{"formula": "BaMgAsF", "sg": "P4/nmm, No. 129", "xc": "r²SCAN", "volume per atom [Å^3/atom]": 23}
{"formula": "Sn2NbSe3Te3", "sg": "P3m1, No. 156", "case": "at the lattice parameters of Sn2VSe3Te3", "xc": "LDA", "density of states N(E) averaged over approximately EF ± 0.2 eV [states/eV per atom]": 0.579}
{"formula": "AgNi", "sg": "P3m1", "xc": "PBEsol", "ρ_calc [g/cm^3]": 10.12, "nearest-neighbor distance averaged over all atoms [Å]": 2.535, "a-axis lattice constant [Å]": 2.701, "c-axis length [Å]": 8.647, "average distance from the Ni site to its 12 nearest neighbors [Å]": 2.618}
{"formula": "CdZrSb2", "sg": "R3m, No. 160", "xc": "PBEsol", "ρ_calc [g/cm^3]": 7.022, "nearest-neighbor distance averaged over all atoms [Å]": 2.820, "a-axis lattice constant [Å]": 4.591, "c-axis length [Å]": 17.38, "average distance from the Zr site to its 7 nearest neighbors [Å]": 3.043}
{"formula": "Mg7La", "sg": "P4/mmm, No. 123", "case": "(001) in-plane biaxial strain of -1%", "xc": "PBE+D4", "density of states at the Fermi energy [states/eV per atom]": 0.470, "mean in-plane stress (negative in compression) [GPa]": -0.674}
{"formula": "SnSi4C5", "sg": "Imm2", "xc": "GFN1-xTB (tight binding)", "calculated lowest direct bandgap [eV]": 1.868}
{"formula": "kappa-Co3AlC", "sg": "Pm-3m, No. 221", "xc": "PBEsol", "remark": "doubtful", "density of states N(E) averaged over approximately EF ± 0.2 eV [states/eV per atom]": 0.491}
{"formula": "MoV3O8", "sg": "C2/m", "xc": "r²SCAN", "volume per atom [Å^3/atom]": 10}